First-principles data

Formula, Space group, Method, Mean distance from Rb to its 13 nearest neighbours [Å], Mean distance from Cs to its 13 nearest neighbours [Å]
CsRb₂NbSe₃Te, Cm, r2SCAN meta-GGA, 4.091, 4.105